Calculated properties

Formula; Symmetry; System; Theory; Remark; Highest optical phonon frequency at Γ [cm-1]
Ca2Mg3Pd; R-3m; -; SevenNet-l3i5 (machine-learned potential); without LO-TO splitting; 274
Al7As2Sb5; R3m; +1% uniaxial strain along [11-20]; PET-OMAD-S (machine-learned potential); without LO-TO splitting; 350
CuSiP2; I-42d; -; PET-MAD-S 1.6 (machine-learned potential); without LO-TO splitting; 446
HfRhCuSi2; I-4m2; -; rev-vdW-DF2; without LO-TO splitting; 523
BaSr3Hf4O12; P4/mmm; -; MACE-MPA-0 (machine-learned potential); without LO-TO splitting; 794
Cd3SnS3Te; R3m; on the lattice of Cd3ZnS3Te; PET-OMAD-S (machine-learned potential); without LO-TO splitting; 278
In2Al3As3Sb2; Imm2; -; PBEsol; without LO-TO splitting; 345
SrSn4; I4/mmm; -; HSE06; without LO-TO splitting; 163